Simulation summary

Compound	Case	Method	Strain-induced change in total energy [meV per atom]	Mean in-plane stress (σ$_{xx}$ + σ$_{yy}$)/2 (negative in compression) [N/m]
cadmium(II) chloride	freestanding sheet, strained -1% along both in-plane axes	DFT (r2SCAN)	1.854	-0.449